Simulation summary

[r2SCAN meta-GGA] Au1 Pt2 Y3 Zn3, thin (101̄0)-oriented layer, about 13 Å thick: D(E) averaged from about 0.2 eV below to about 0.2 eV above E_F = 0.658 states/eV per atom
[r2SCAN+D3(BJ)] Mg3 Pt7(1 0 0) surface (space group No. 12), 20.8 Å film: D(E) averaged from about 0.2 eV below to about 0.2 eV above E_F = 0.584 states/eV per atom
[DFT-LDA] Al5 Cu4 Ni1 (space group No. 123): D(E) averaged from about 0.2 eV below to about 0.2 eV above E_F = 0.224 states/eV per atom
[r2SCAN meta-GGA] C1 Hf6 N5(0 1 0) surface (space group No. 65), 13.6 Å film: D(E) averaged from about 0.2 eV below to about 0.2 eV above E_F = 0.252 states/eV per atom
[r2SCAN+rVV10] Cu1 Pd2 Zr1 (space group No. 59): D(E) averaged from about 0.2 eV below to about 0.2 eV above E_F = 0.382 states/eV per atom
[r2SCAN meta-GGA] Fe4 Mn3 (space group No. 139): D(E) averaged from about 0.2 eV below to about 0.2 eV above E_F = 0.721 states/eV per atom, spin polarisation near the Fermi level = 36.66 %, maximum spin magnetic moment on a single atom = 2.753 Bohr magnetons
[DFT (PBEsol)] alpha-LiBi(1 1 0) surface, 16.5 Å film: D(E) averaged from about 0.2 eV below to about 0.2 eV above E_F = 0.297 states/eV per atom
[HSE06 hybrid DFT] Ir1 La1 Sb1(101̄0) surface (space group No. 189), 6.5 Å film: D(E) averaged from about 0.2 eV below to about 0.2 eV above E_F = 0.516 states/eV per atom
[r2SCAN+D4] Ag2 As1 Se3 (space group No. 44): D(E) averaged from about 0.2 eV below to about 0.2 eV above E_F = 0.433 states/eV per atom
[optB88-vdW] Cl4 Cs2 I2 Nb1 (space group No. 139): D(E) averaged from about 0.2 eV below to about 0.2 eV above E_F = 1.240 states/eV per atom
[r2SCAN meta-GGA] LaSnSe (space group I4/mmm), (100) surface, 6.3 Å film: D(E) averaged from about 0.2 eV below to about 0.2 eV above E_F = 0.534 states/eV per atom
[r2SCAN meta-GGA] ZrZn3 (space group P63/mmc), (0001) surface, 8.6 Å film: D(E) averaged from about 0.2 eV below to about 0.2 eV above E_F = 0.471 states/eV per atom
[DFT (PBEsol)] gamma-nickel(1 1 1) surface, 6.0 Å film: D(E) averaged from about 0.2 eV below to about 0.2 eV above E_F = 1.912 states/eV per atom, spin polarisation near the Fermi level = -83.44 %, maximum spin magnetic moment on a single atom = 0.681 Bohr magnetons
[r2SCAN+SOC] Ag3Cu (space group P4/mmm), (110) surface, 8.0 Å film (remark: doubtful): D(E) averaged from about 0.2 eV below to about 0.2 eV above E_F = 0.354 states/eV per atom
[rev-vdW-DF2] Ag8 Y1(1 0 1) surface (space group No. 139), 7.6 Å film (remark: doubtful): D(E) averaged from about 0.2 eV below to about 0.2 eV above E_F = 0.517 states/eV per atom
[r2SCAN meta-GGA] Co3 Ga1(1 0 0) surface (space group No. 139), 5.4 Å film: D(E) averaged from about 0.2 eV below to about 0.2 eV above E_F = 0.610 states/eV per atom, spin polarisation near the Fermi level = -46.04 %, maximum spin magnetic moment on a single atom = 1.921 Bohr magnetons
[DFT (PBEsol)] Mg4PdBi (space group C2/c), (001) surface, 7.9 Å film: D(E) averaged from about 0.2 eV below to about 0.2 eV above E_F = 0.412 states/eV per atom
[HSEsol] Ga1 Sc1 Y1 (space group No. 129): D(E) averaged from about 0.2 eV below to about 0.2 eV above E_F = 0.775 states/eV per atom
[r2SCAN meta-GGA] Au5 Cu1(1 1 0) surface (space group No. 123), 6.1 Å film (remark: doubtful): D(E) averaged from about 0.2 eV below to about 0.2 eV above E_F = 0.333 states/eV per atom
[DFT (PBEsol)] Hf2S (space group P63/mmc), (11-20) surface, 10.0 Å film: D(E) averaged from about 0.2 eV below to about 0.2 eV above E_F = 0.599 states/eV per atom
[r2SCAN+SOC] La5AgIn4 (space group P4/mmm), (110) surface, 5.2 Å film: D(E) averaged from about 0.2 eV below to about 0.2 eV above E_F = 1.009 states/eV per atom
[r2SCAN+D3(BJ)] Sc4CN (space group C2/m), (010) surface, 8.1 Å film: D(E) averaged from about 0.2 eV below to about 0.2 eV above E_F = 0.859 states/eV per atom
[r2SCAN+SOC] Ta4In (space group I4/m), (001) surface, 5.2 Å film (remark: doubtful): D(E) averaged from about 0.2 eV below to about 0.2 eV above E_F = 1.016 states/eV per atom
[DFT-LDA] NiCu2Al2, (010) film, about 7 Å thick ({001} on the underlying tetragonal axes) (remark: doubtful): D(E) averaged from about 0.2 eV below to about 0.2 eV above E_F = 0.346 states/eV per atom
[HSE12] I1 Pd1 Te1(0 0 1) surface (space group No. 131), 8.4 Å film: D(E) averaged from about 0.2 eV below to about 0.2 eV above E_F = 0.329 states/eV per atom
[DFT-LDA] Cu1 P1 Y1(1 1 0) surface (space group No. 109), 6.9 Å film: D(E) averaged from about 0.2 eV below to about 0.2 eV above E_F = 0.471 states/eV per atom
[DFT (PBEsol)] Au1 La1 Pd2(0 0 1) surface (space group No. 51), 13.7 Å film: D(E) averaged from about 0.2 eV below to about 0.2 eV above E_F = 0.430 states/eV per atom
[r2SCAN meta-GGA] AgCu3 (space group Imma), (001) surface, 22.1 Å film (remark: doubtful): D(E) averaged from about 0.2 eV below to about 0.2 eV above E_F = 0.256 states/eV per atom
[r2SCAN+SOC] Al1 Au1(0001) surface (space group No. 193), 4.8 Å film (remark: doubtful): D(E) averaged from about 0.2 eV below to about 0.2 eV above E_F = 0.330 states/eV per atom
[HSE06 hybrid DFT] Al1 In3 P4 (space group No. 166): D(E) averaged from about 0.2 eV below to about 0.2 eV above E_F = 0.386 states/eV per atom
[r2SCAN meta-GGA] Cu3Au-type PdCu₃: D(E) averaged from about 0.2 eV below to about 0.2 eV above E_F = 0.365 states/eV per atom, average electron speed at the Fermi level = 7.305 10⁵ m/s
[DFT (PBEsol)] Rh3BSn (space group I4/mcm), (100) surface, 8.6 Å film: D(E) averaged from about 0.2 eV below to about 0.2 eV above E_F = 0.477 states/eV per atom